α-cristobalite SiO2(101) surface with 4.9 single silanol groups per nm², band of the Si-O stretch of OH bonded to Si (mixed with the motion of the slab's own bonds; bend of OH bonded to Hf and Si; 5 modes per cell) at the reacting site after the step O-H* + Hf(OMe)4 → O-Hf(OMe)3* + MeOH, 1.6 nm² cell
functional: r2SCAN+rVV10
remark: the product may have lower forms
mean bond length ⟨r⟩ of the stretching bonds: 1.617 Å
Cartesian IFC between the bonded atoms in the bond direction: 28.2 eV/Å²
fraction of the band's vibrational character from the assigned motion: 57 %